Computed values

Formula; Space group; Functional; net magnetic moment μ [μB/atom]
Ni2SiO5; P-1; DFT-HSE06; 0.00
monoclinic BiSr3O5; Pm; DFT-r2SCAN; 0.00
tetragonal CuB2O4; P4_2/mcm; r2SCAN+U; 0.00
tetragonal ZnCr3N; P-4m2; DFT-r2SCAN; 0.00